Calculated properties

[DFT-r2SCAN] RuAl2 (Fddd), (100) surface, 3.5 Å film: mean distance to the nearest neighbour = 2.354 Å, distance between the film's outermost nuclei = 2.701 Å, shortest distance between two atoms = 2.262 Å
[DFT-PBEsol] Sb2Te3(110) (Fdd2), t_film = 9.5 Å: mean distance to the nearest neighbour = 2.856 Å, distance between the film's outermost nuclei = 8.530 Å, shortest distance between two atoms = 2.821 Å
[DFT-r2SCAN] BaCo2Ga5 (Immm), (100) surface, 4.0 Å film: mean distance to the nearest neighbour = 2.444 Å, distance between the film's outermost nuclei = 3.308 Å, shortest distance between two atoms = 2.312 Å
[DFT-PBEsol] B2 GdCu(110), t_film = 7.3 Å: mean distance to the nearest neighbour = 2.896 Å, distance between the film's outermost nuclei = 4.899 Å, shortest distance between two atoms = 2.802 Å